First-principles data

Q: What does r²SCAN+rVV10 give for vacancy-compensated Ba-doped Pca2₁ HfO2, Ba on 3.12% of cation sites and vacancies on 1.56% of O sites ((001) film at -3% biaxial strain, one quasi-random Hf31BaO63 cell)?
A: The ECN(Ba) is 6.8, the average bond length l_av of Ba is 2.567 Å, the ECN(Hf) is 6.7, the average bond length l_av of Hf is 2.105 Å, the ECN(O) is 3.3 and the average bond length l_av of O is 2.104 Å.

Q: What does r²SCAN+rVV10 give for Ba-doped tetragonal (P42/nmc) ZrO2 with Ba on 3.12% of cation sites and compensating vacancies on 1.56% of O sites (clamped to the polar phase's (111) plane at -1% biaxial strain, in its own lowest orientation, one quasi-random Zr31BaO63 cell)?
A: The ECN(Ba) is 7.4, the average bond length l_av of Ba is 2.582 Å, the ECN(Zr) is 6.5, the average bond length l_av of Zr is 2.148 Å, the ECN(O) is 3.3 and the average bond length l_av of O is 2.151 Å.

Task: estimate the DFT-PBEsol result for TiO2 (anatase, 8 f.u.) with 2 of the Ti sites occupied by Ba and 2 of the O sites vacant (lowest arrangement found, stress-free, space group P-1) (remark: not checked against measurements; the anatase cell is probably only metastable).
Answer: effective co-ordination number of barium 6.5, maximum Ba displacement from the ideal position 0.64 Å and maximum O displacement from the ideal position 1.53 Å

Q: What does r²SCAN+rVV10 give for Ba-doped tetragonal (P42/nmc) Hf0.5Zr0.5O2 with Ba on 3.12% of cation sites and compensating vacancies on 1.56% of O sites (clamped to the polar phase's (111) plane at -3% biaxial strain, in its own lowest orientation, one quasi-random Zr16Hf15BaO63 cell) (remark: the tetragonal cell is distorted, and is tetragonal only on average)?
A: The ECN(Ba) is 7.7, the average bond length l_av of Ba is 2.609 Å, the ECN(Hf) is 6.3, the average bond length l_av of Hf is 2.120 Å, the ECN(Zr) is 6.2 and the average bond length l_av of Zr is 2.128 Å.